Simulation summary

DFT (r2SCAN) gives BaCF in No. 12 a minimum first-shell distance around Ba of 2.652 Å and a longest Ba–X distance (X = first-shell neighbor) of 2.977 Å.
DFT (r2SCAN) predicts that rhombohedral double perovskite Ba2BiSbO6 ((0001)-plane biaxial strain: +1%) (remark: doubtful: two programs disagree under PBEsol) has a minimum first-shell distance around Ba of 2.785 Å and a longest Ba–X distance (X = first-shell neighbor) of 2.785 Å.
DFT (r2SCAN) gives Ba2HgO2Br2 in C2/m a minimum first-shell distance around Ba of 2.588 Å and a longest Ba–X distance (X = first-shell neighbor) of 2.634 Å.